r2SCAN+rVV10 run on hydroxylated α-cristobalite SiO2(101) surface with a single-silanol density of 4.9 OH/nm², etch step (*O)3Si(OH) + HF(g) + H2O(g) → (*O)2SiF(OH) + *OH + H2O(g) (HF breaking the Si-O back bond, with H2O as the proton's relay), periodic surface cell, 1.63 nm² in area finished: silicon-fluorine distance in the transition-state geometry, for the bond that forms = 1.72 Å, O-H distance at the transition state (a bond that the reaction forms, shorter of two) = 0.98 Å, O-H distance at the transition state (a bond that the reaction forms, longer of two) = 1.37 Å, interatomic F-H distance in the activated complex (bond cleaved by the reaction) = 1.74 Å, interatomic O-H distance in the activated complex (bond cleaved by the reaction) = 1.10 Å, interatomic Si-O distance in the activated complex (bond cleaved by the reaction) = 1.77 Å
r²SCAN run on monoclinic Hf0.5Zr0.5O2, space group P21/c, with Gd on 3.12% and Ta on 3.12% of cation sites, σ = 0, single SQS configuration, Hf15Zr15GdTaO64 finished: direction-averaged clamped-strain static permittivity = 19.2, lowest principal static κ at fixed strain = 15.7, intermediate principal component of the static permittivity tensor (clamped) = 20.0, greatest principal value of the static relative permittivity tensor at zero strain change = 21.8
harmonic transition-state theory on optB88-vdW//rev-vdW-DF2 run on the reaction NH2* → NH* + H* on Ru(10-11) (remark: the same calculation in rev-vdW-DF2 missed its lab check on barriers) finished: decadic logarithm of the forward rate coefficient in s⁻¹ at 200 °C = 6.3, decadic logarithm of the forward rate coefficient in s⁻¹ at 300 °C = 7.5, decadic logarithm of the forward rate coefficient in s⁻¹ at 400 °C = 8.4, common logarithm of the rate constant of the back reaction in s⁻¹ per site, at 300 °C and unit coverages = 1.6
rev-vdW-DF2//r2SCAN+rVV10 run on a-Si3N4 slab terminated by NH2 (4.3 nm⁻²) and NH (4.3 nm⁻²), reaction N-[C2H6ClSi]* + Hf(NMe2)4 → N-Hf(NMe2)3* + [C2H6ClSi]NMe2 (Hf(NMe2)4 = tetrakis(dimethylamido)hafnium) at a full inhibitor layer of dichlorodimethylsilane (bound by SiMe2Cl2 + H* → SiC2H6Cl* + HCl; 2.6 per nm²), less one molecule per cell,, 1.16 nm² of surface per supercell (remark: not checked against measurements; a higher saddle may lie on the way; an unconfirmed saddle; its edge-sharing tetrahedra may be unusually reactive; one patch of a glass that a learned potential made; the slab has a lower form) finished: ETS relative to the separated reactants = 2.25 eV, ETS − EIS, with the adsorbed state as initial state (IS) = 3.02 eV
r2SCAN+rVV10 run on pseudomorphic Rh/Os(0001), 1 monolayer finished: workfunction = 5.04 eV, minimum interatomic distance between the first monolayer and substrate Os = 2.64 Å, q_Bader per atom (first layer) = -0.11 e, layer-resolved Hirshfeld spin moment per atom of the top layer, absolute value = 0.38 μ_B, d-band centre of the outermost atomic layer, referenced to the Fermi energy = -2.02 eV
HSE06 on r2SCAN geometries run on amorphous In-Ga oxide (In:Ga = 1:5), H atom (of a hydroxyl; nearest O at 0.976 and 1.86 Å; its O has Ga at 1.83 Å (which has 4 O), Ga at 2.16 Å (4 O)) at an O vacancy holding two H (charge +2; as one H on metal and a hydroxyl; the missing O was bonded to 3 Ga; nearest metals Ga at 2.0 Å, Ga at 2.2 Å, Ga at 2.6 Å, Ga at 3.2 Å and Ga at 3.4 Å) (remark: such values missed their lab check, which had only other elements; a learned potential made the glass) finished: electric quadrupole coupling constant C_Q of the ²H nucleus = 0.257 MHz, electric-field-gradient (EFG) asymmetry η = 0.09
HSE run on zinc-blende GeSi, Na interstitial (Na_i), ordered host, defect in charge state +1 finished: Na–Ge interatomic distance (4 closest Ge neighbours) = 2.54 Å, Na–Ge stretching force constant for the 4 nearest Ge neighbors = 4.3 eV/Å², Na–Si interatomic distance (6 closest Si neighbours) = 2.82 Å, Na–Si stretching force constant for the 6 nearest Si neighbors = 1.9 eV/Å²
ωB97M-V//PBE0-D3(BJ) run on gas-phase reaction Ag(OMe) → Ag + OMe (remark: not checked against measurements) finished: BDE at 298 K = 175.5 kJ mol⁻¹, ΔGr at 298 K and 1 bar = 142 kJ mol⁻¹, ΔGr at 500 K and 1 bar = 119 kJ mol⁻¹, ΔGr at 700 K and 1 bar = 96 kJ mol⁻¹
r2SCAN+rVV10 run on (010) 180° DW in polar Pca21-phase HfO2, reversed tetragonal pattern, in-register polar layers, locally Pbca, under +2% biaxial strain across the polar axis (remark: not checked against measurements) finished: domain wall formation energy per unit area = 9.4 mJ/m², domain-wall migration barrier for a one-step shift of the whole wall, with O staying in its cation tetrahedron = 692.4 mJ/m², intrinsic coercive field for rigid wall motion at 0 K, with O atoms staying within their cation tetrahedra = 43 MV/cm, difference in polarization between the two sides of the wall, O staying in its cation tetrahedron = 93.4 μC cm⁻², domain-wall expansion (wall-normal) = -4 pm
HSE06 (relaxed in HSE06) run on H interstitial in amorphous In-Ga-Zn-O (In:Ga:Zn = 2:1:2), sample #7 (161 atoms), Fermi level at the CBM, relative to ½H2 (remark: a learned potential made the glass; not checked against measurements; includes a lasting rearrangement of the glass) finished: minimum formation energy across sites in the -1 charge state (O–H configuration with two electrons trapped nearby) = -0.28 eV
LAK + Boltzmann transport with a constant relaxation time run on cubic Cu4Al (#198), r2SCAN-optimized geometry (remark: the same calculation in r2SCAN missed its lab check on Hall coefficients for a constant mean free path; the mean Hall coefficient's sign depends on the scattering that is assumed) finished: 295 K ordinary Hall coeff. (low field, − for electrons, + for holes) = -1.06 ×10⁻¹⁰ m³/C
ωB97M-V//ωB97X-D3(BJ) run on reaction CF3NF2(g) + e⁻ → CF3⁺(g) + NF2⁻(g) + e⁻, parent molecule: pentafluoromethylamine (remark: not checked against measurements) finished: thermochemical onset at 0 K = 10.56 eV